DFT results

[r2SCAN] ordered Sr₀.₅Ca₀.₅O₂(100) surface (C2/m), O-terminated, with O and SrCa beneath: O surface-atom displacement along the outward normal, referenced to the slab center = 0.01 angstrom
[r2SCAN] Sr3Si4P6 (P21/m), (10-1) surface, ending in SrSi over 2 P: Si surface-atom displacement along the outward normal, referenced to the slab center = -0.66 angstrom, Sr surface-atom displacement along the outward normal, referenced to the slab center = -0.59 angstrom